We ran r²SCAN on a Zn atom (bonded to 4 O; 3.26 Å from the defect) at an O vacancy (charge 0; the missing O was bonded to 2 In, 1 Ga and 1 Zn; nearest metals Ga at 1.5 Å, Zn at 1.8 Å, In at 2.0 Å, In at 2.5 Å and Zn at 3.3 Å) in melt-quenched amorphous InGaZnO₄ (quench rate 3 K/ps) (remark: not checked against measurements; a learned potential made the glass; with the core hole its sign may differ) and found that its initial-state zinc 1s core-electron binding energy minus its mean value in the film without defects is -0.28 eV and its ΔEB(Zn 1s, initial state) with respect to the same site in the defect-free cell is -0.09 eV.

When SrTiO₃ crystallized in a perovskite lattice ((110) film clamped to the lattice of SrVO3, space group Imma, pseudocubic axes a ≤ b, single domain at 0 K and fixed strain) is calculated with LDA (remark: the same calculation in r2SCAN+rVV10 missed its lab check; functionals disagree over twofold along one direction; functionals disagree on whether it's polar; omits the quantum motion that keeps real SrTiO3 non-polar), the avg. static dielectric constant κ is 318, the total (electronic + ionic) out-of-plane dielectric constant is 426, the a-axis static dielectric constant is 420, the static dielectric constant along b is 434 and the c-axis static κ is 101.

When a neutral N atom on C's site in H-covered diamond(001)-2×1 (1.01 nm² cell) is calculated with RPBE//r²SCAN+rVV10 (remark: r2SCAN+rVV10 missed its lab check; a carrier lies partly on the slab's underside; includes a rearrangement of the surface), the second-layer (first subsurface layer) segregation energy, referenced to the ninth layer, negative if favourable is -0.42 eV, the energy change on moving the atom from the ninth to the third layer, between dimer rows is -0.08 eV, the E_seg(9→3), site below a dimer row, negative = favourable is -0.75 eV and the ΔE_seg (L9 → L4, trough site between dimer rows), <0 favourable is -0.21 eV.

We ran detailed balance with unit sticking on rev-vdW-DF2 on CH₃CCH/Mo(110) (remark: this method missed its lab check on binding energies) and found that its base-10 logarithm of the desorption rate constant in s⁻¹ at 200 °C is -24.8, its base-10 logarithm of the desorption rate constant in s⁻¹ at 300 °C is -17.5 and its base-10 logarithm of the desorption rate constant in s⁻¹ at 400 °C is -12.3.

We ran transition-state theory on r²SCAN+rVV10 on the reaction O-H* + MoCp2H2 → O-MoH2(C5H5)* + CpH (MoCp2H2 = bis(cyclopentadienyl)dihydridomolybdenum) at a full inhibitor layer of bis(dimethylamino)dimethylsilane (bound by SiMe2(NMe2)2 + H* → SiC4H12N* + C2H7N; 1.8 per nm²) on a-Al₂O₃ slab with 7.2 surface OH per nm² (at a gas pressure of 10 Pa, in a 1.11 nm² simulation cell) (remark: not checked against measurements; one patch of a glass that a learned potential made; the slab has a lower form; with estimated vibrations) and found that its common logarithm of the net per-site reaction rate in s⁻¹ at 150 °C, competition from other reactions ignored is -23.9, its common logarithm of the net per-site reaction rate in s⁻¹ at 250 °C, competition from other reactions ignored is -19.5 and its common logarithm of the net per-site reaction rate in s⁻¹ at 350 °C, competition from other reactions ignored is -16.5.

When a silicon-site vacancy next to boron replacing silicon in 4H-SiC (both defect sites at hexagonal (h) Si positions, net magnetization 3 μB in charge state -2 and 2 μB in charge state -3, with charge state -3 in a metastable structure) is calculated with r²SCAN (remark: the spin is unsure; the pair isn't bound at some charges; such values missed their lab check), the structural relaxation energy of the q = -2 state from the atomic positions of the q = -3 state is 0.31 eV, the S (q = -2, from the q = -3 geometry) is 4.4, the effective phonon energy at charge -2, -2/-3 configuration coordinate is 60 meV, the structural relaxation energy of the q = -3 state from the atomic positions of the q = -2 state is 0.31 eV, the S (q = -3, from the q = -2 geometry) is 4.2 and the effective phonon energy at charge -3, -2/-3 configuration coordinate is 63 meV.

We ran rev-vdW-DF2 on SiClF₂* -> SiClF* + F* on δ-Ni₂Si(100) with Ni termination, in the b < a < c setting (remark: this method missed its lab check) and found that its barrier height from the adsorbed reactant to the transition state is 1.02 eV.

When Cl migration by the interstitial mechanism in rutile GeO2 (P42/mnm) (path: the lowest for long-range travel along one line, charge +1) is calculated with PBEsol (remark: not checked against measurements), the migration energy is 0.50 eV.

When polar o-ZrO₂ with 9.38% of the cations replaced by Ba and 4.69% of the O sites left vacant as compensation (zero stress, single Zr₂₉Ba₃O₆₁ SQS, single domain, axis 1 ∥ long axis, axis 3 ∥ P (fluorite reference)) is calculated with r²SCAN+rVV10 (remark: not checked against measurements; the polar phase is strongly distorted), the elastic constant C11 is 278 GPa, the elastic constant C22 is 307 GPa, the elastic constant C33 is 328 GPa, the elastic constant C23 is 112 GPa, the elastic constant C13 is 101 GPa and the elastic constant C12 is 112 GPa.

When O at the asymmetric grain boundary (Σ75, 52.2°, (3 4̄ 0)/(2 1̄1 10)) in face-centered cubic Ir (lowest-energy decoration found, 3.61 solute atoms per nm²) is calculated with r²SCAN (remark: not checked against measurements; the solute changed the boundary's structure), the ΔE_seg averaged per solute atom, reference most stable site in bulk Ir (negative = bound) is -2.32 eV.

When ZnEt2 adsorbed on bare β-Si3N4(0001) (coverage 0.67 × 10¹⁴ cm⁻², molecular state) is calculated with RPBE-D3//r²SCAN+rVV10 (remark: not checked against measurements; the surface is metastable, as it has a lower form; at best metastable, as a reacted form is lower in r2SCAN+rVV10), the adsorption energy, defined as E(adsorbate/surface) − E(surface) − E(free adsorbate) is -0.57 eV.

We ran r²SCAN-D4//ωB97X-D3(BJ) on gaseous MoBr(CO) (name: bromo(carbonyl)molybdenum) (remark: not checked against measurements) and found that its ionisation energy (vertical) is 8.54 eV, its adiabatic ionisation energy is 8.08 eV, its electron affinity at the fixed neutral geometry is 1.23 eV, its adiabatic electron affinity is 1.57 eV and its anion vertical electron detachment energy (VEDE) is 1.83 eV.

When wurtzite AlN with Mg on 8.33% of the cation sites and Hf on 8.33% of the cation sites ((0001) film at -2% biaxial strain, one quasi-random Al40Mg4Hf4N48 cell) is calculated with LDA (remark: the same calculation in HSE06 missed its lab check), the calculated bandgap (counting any defect levels) is 2.75 eV.

When an N atom (in NH2; bonded to 2 H, and to 2 Ru of the surface) of reacted NH (turned into NH2 (with H from the slab, on Ru)) on Ru(0001) with 1 ML of H in fcc sites (0.99 nm⁻² coverage) is calculated with r²SCAN ΔSCF on r²SCAN+rVV10 geometries (remark: not checked against measurements; other products may be lower), the N 1s binding energy shift relative to N bonded to 3 H in gas-phase NH₃, with the work function of the adsorbate-free surface added is -2.41 eV, the initial-state N 1s CLS vs N bonded to 3 H in NH₃(g), after adding Φ of the adsorbate-free surface is 2.31 eV and the screening contribution to the N 1s binding energy shift with respect to N bound to 3 H in gaseous NH₃, with the work function of the adsorbate-free surface added is -4.72 eV.

We ran HSE06 (partly with r²SCAN force constants) + T-matrix and Boltzmann transport on C on Ge's site in diamond-cubic Ge (Fd-3m) (neutral) (remark: the same calculation in r2SCAN missed its lab check) and found that its lattice contribution to the thermal conductivity at 300 K with 1 × 10¹⁷ defects per cm³ is 66.5 W/m-K, its lattice thermal conductivity at 300 K for a defect concentration of 1 × 10¹⁸ cm⁻³ is 66.2 W/m-K, its lattice thermal conductivity κl (300 K, 1e19 defects/cm³) is 63.8 W/m-K, its phonon thermal conductivity at 300 K and a defect density of 1 × 10²⁰ cm⁻³ is 51.4 W/m-K and its phononic thermal conductivity at 300 K with 1 × 10²¹ defects per cubic centimetre is 28.3 W/m-K.

We ran r²SCAN+rVV10 on the reaction AsH2C(CH3)3(g) → AsHC(CH3)3* + H* (dissociative adsorption) at facing atoms of two dimer rows (bare Si and bare Si) on Si (001) 2x1 (clean surface) (in-plane supercell area of 2.36 nm²) (remark: a state with two lone dangling bonds may have a lower, spin-polarized form) and found that its change in the cell's outward dipole (with the products adsorbed, from the surface before the step) is 0.39 e Å.